## Fe6PbO10 in F23, cubic
r2SCAN+U results
energy of formation: -1.52 eV per atom

## AlSc3N4 in Pmn21, orthorhombic
r2SCAN meta-GGA results
energy of formation: -1.99 eV per atom

## ThAgSbO in P4/nmm
r2SCAN meta-GGA results
energy of formation: -1.90 eV per atom

## Hf2MnCaSe6 in R3, rhombohedral
r2SCAN meta-GGA results
energy of formation: -1.50 eV per atom

## SnMg2PBr3 in P-3m1, trigonal
r2SCAN+rVV10 results
energy of formation: -1.19 eV per atom

## AgBSe2 in Pna21, orthorhombic
r2SCAN+rVV10 results
energy of formation: -0.11 eV per atom

## IrScS3 in P-1, triclinic
r2SCAN+rVV10 results
energy of formation: -1.31 eV per atom

## Cs6GaSb3 in P21/m
r2SCAN+rVV10 results
energy of formation: -0.63 eV per atom

## TaCO4 in R-3, rhombohedral
r2SCAN+rVV10 results
energy of formation: -2.29 eV per atom

## ZrAlLaO5 in P4/nmm, tetragonal
r2SCAN meta-GGA results
energy of formation: -3.46 eV per atom

## CrV2B6 in P6/mmm, hexagonal
r2SCAN meta-GGA results
energy of formation: -0.64 eV per atom

## La2ZnNiS5 in P21
r2SCAN+rVV10 results
energy of formation: -1.65 eV per atom

## In2CoY in Imma, orthorhombic
r2SCAN meta-GGA results
energy of formation: -0.37 eV per atom

## V3NbO8 in C2, monoclinic
r2SCAN+U results
energy of formation: -2.64 eV per atom

## AlBO2 in Pmmn, orthorhombic
HSE06 hybrid DFT results
energy of formation: -2.17 eV per atom

## Co2Zr2TaN5 in P-3m1
r2SCAN meta-GGA results
energy of formation: -1.02 eV per atom

## Na3VO4·3H2O in R3
r2SCAN meta-GGA results
energy of formation: -1.68 eV per atom

## Ga2GeO5 in P-1, triclinic
r2SCAN meta-GGA results
energy of formation: -1.96 eV per atom

## Al2LiSbO6 in Pmn21, orthorhombic, treated as non-magnetic
r2SCAN+rVV10 results
energy of formation: -2.59 eV per atom

## V2SiO4 in Fd-3m, cubic
r2SCAN+U results
energy of formation: -2.61 eV per atom

## NiKO2 in C2/m, monoclinic
r2SCAN meta-GGA results
energy of formation: -1.26 eV per atom

## AlLa in Pm-3m, cubic
r2SCAN meta-GGA results
energy of formation: -0.38 eV per atom

## Mo6In5Fe4NaO32 in P1, triclinic
r2SCAN+U results
energy of formation: -1.83 eV per atom

## RuFeSr2O6 in C2/m, monoclinic
r2SCAN meta-GGA results
energy of formation: -2.23 eV per atom

## Fe4NaN4 in I4/m, tetragonal
GGA-PBEsol results
energy of formation: -0.20 eV per atom

## MoTaRhO7 in C2221, orthorhombic, treated as non-magnetic
r2SCAN+rVV10 results
energy of formation: -2.16 eV per atom

## SnAl2As2 in P3m1, trigonal
r2SCAN+rVV10 results
energy of formation: -0.45 eV per atom

## Al3LaTe6 in P-62m, hexagonal
r2SCAN+rVV10 results
energy of formation: -0.68 eV per atom

## CrB-type GaSc
r2SCAN meta-GGA results
energy of formation: -0.68 eV per atom

## Pd6VTe2 in I4mm, tetragonal
r2SCAN meta-GGA results
energy of formation: -0.33 eV per atom

## Nd2MgTiO6 in P21/c
r2SCAN meta-GGA results
energy of formation: -3.52 eV per atom

## TiCrSrO6 in P-1, triclinic, treated as non-magnetic
r2SCAN meta-GGA results
energy of formation: -2.75 eV per atom